DFT results

Task: estimate the phonons alone in r2SCAN, at 300 K result for La2MgAl3 (space group R-3m).
Answer: 300 K mean free path of conduction electrons 6.3 nm and ρ_ph(300 K) 34.22 μΩ-cm

Q: What does phonons alone in PBEsol, at 300 K give for tetragonal LaYIn6 (space group P4/mmm)?
A: The 300 K mean free path of conduction electrons is 8.7 nm.

Task: estimate the phonons alone in r2SCAN, at 300 K result for tetragonal Sc2O (space group I4_1/amd).
Answer: 300 K mean free path of conduction electrons 5.2 nm and ρ_ph(300 K) 52.86 μΩ-cm

Q: What does the Boltzmann equation for a metal (on r2SCAN's electron-phonon coupling, with PBEsol's spin-orbit correction) give for tetragonal Ta2Co (space group I4/mcm)?
A: The 300 K mean free path of conduction electrons is 2.4 nm, the ρ_ph(300 K) is 63.47 μΩ-cm, the electrical resistivity of a square nanowire 8 nm wide at room temperature (r2SCAN, with any SOC correction) is 72.7 μΩ-cm, the electron Drude lifetime τ_D at room temperature from r2SCAN, with spin–orbit correction if any is 7.0 fs, the ρ_max/ρ_min over directions (r2SCAN, SOC-corrected where applicable) is 1.09 and the electrical resistivity due to phonon scattering at room temperature in the direction of highest conductivity (r²SCAN plus any spin-orbit coupling correction) is 61.71 μΩ-cm.

Task: estimate the phonons alone in r2SCAN, at 300 K result for La3AlO (space group Pm-3m).
Answer: 300 K mean free path of conduction electrons 7.9 nm and ρ_ph(300 K) 24.58 μΩ-cm

Q: What does phonons alone in PBEsol, at 300 K give for rhombohedral Ba2N (space group R-3m)?
A: The 300 K mean free path of conduction electrons is 3.2 nm.

Q: What does phonons alone in PBEsol, at 300 K give for L12 Ni3Ge (space group Pm-3m)?
A: The 300 K mean free path of conduction electrons is 12.5 nm.

Q: What does the Boltzmann equation for a metal (on r2SCAN's electron-phonon coupling, with PBEsol's spin-orbit correction) give for cubic NaAuSb (space group F-43m)?
A: The 300 K mean free path of conduction electrons is 6.01 nm, the ρ_ph(300 K) from r2SCAN with any SOC correction is 23.96 μΩ-cm, the electrical resistivity of a square nanowire 8 nm wide at room temperature (r2SCAN, with any SOC correction) is 38.1 μΩ-cm, the electron Drude lifetime τ_D at room temperature from r2SCAN, with spin–orbit correction if any is 7.7 fs, the ρ_max/ρ_min over directions (r2SCAN, SOC-corrected where applicable) is 1.00 and the electrical resistivity due to phonon scattering at room temperature in the direction of highest conductivity (r²SCAN plus any spin-orbit coupling correction) is 23.96 μΩ-cm.

Q: What does phonons alone in r2SCAN, at 300 K give for YPd2Ga (space group Pnma)?
A: The 300 K mean free path of conduction electrons is 3.95 nm and the ρ_ph(300 K) from r2SCAN with any SOC correction is 47.94 μΩ-cm.

Q: What does phonons alone in PBEsol, at 300 K give for orthorhombic Dy2Hg3Sn3 (space group Pmmm)?
A: The 300 K mean free path of conduction electrons is 6.5 nm.

Task: estimate the the Boltzmann equation for a metal (on r2SCAN's electron-phonon coupling, with PBEsol's spin-orbit correction) result for orthorhombic Ta5B6 (space group Cmmm).
Answer: 300 K mean free path of conduction electrons 10.5 nm, ρ_ph(300 K) 13.79 μΩ-cm, electrical resistivity of a square nanowire 8 nm wide at room temperature (r2SCAN, with any SOC correction) 25.9 μΩ-cm, electron Drude lifetime τ_D at room temperature from r2SCAN, with spin–orbit correction if any 14.3 fs, ρ_max/ρ_min over directions (r2SCAN, SOC-corrected where applicable) 1.22 and electrical resistivity due to phonon scattering at room temperature in the direction of highest conductivity (r²SCAN plus any spin-orbit coupling correction) 12.64 μΩ-cm

Q: What does phonons alone in PBEsol, at 300 K give for Sc6N5 (space group C2/m)?
A: The 300 K mean free path of conduction electrons is 15.2 nm.

Task: estimate the phonons alone in r2SCAN, at 300 K result for Ti5Al2C3 MAX phase.
Answer: 300 K mean free path of conduction electrons 12.2 nm and ρ_ph(300 K) 15.58 μΩ-cm

Task: estimate the the Boltzmann equation for a metal (on r2SCAN's electron-phonon coupling, with PBEsol's spin-orbit correction) result for antiperovskite La3SnC.
Answer: 300 K mean free path of conduction electrons 3.0 nm, ρ_ph(300 K) 91.15 μΩ-cm, electrical resistivity of a square nanowire 8 nm wide at room temperature (r2SCAN, with any SOC correction) 115.6 μΩ-cm, electron Drude lifetime τ_D at room temperature from r2SCAN, with spin–orbit correction if any 6.1 fs, ρ_max/ρ_min over directions (r2SCAN, SOC-corrected where applicable) 1.00 and electrical resistivity due to phonon scattering at room temperature in the direction of highest conductivity (r²SCAN plus any spin-orbit coupling correction) 91.15 μΩ-cm

Task: estimate the phonons alone in PBEsol, at 300 K result for tetragonal NdCd6 (space group P4/mmm).
Answer: 300 K mean free path of conduction electrons 3.5 nm

Task: estimate the the Boltzmann equation for a metal (on r2SCAN's electron-phonon coupling, with PBEsol's spin-orbit correction) result for tetragonal Sc5GeTe4 (space group I4/m).
Answer: 300 K mean free path of conduction electrons 4.7 nm, ρ_ph(300 K) 42.03 μΩ-cm, electrical resistivity of a square nanowire 8 nm wide at room temperature (r2SCAN, with any SOC correction) 42.0 μΩ-cm, electron Drude lifetime τ_D at room temperature from r2SCAN, with spin–orbit correction if any 10.6 fs, ρ_max/ρ_min over directions (r2SCAN, SOC-corrected where applicable) 1.61 and electrical resistivity due to phonon scattering at room temperature in the direction of highest conductivity (r²SCAN plus any spin-orbit coupling correction) 31.44 μΩ-cm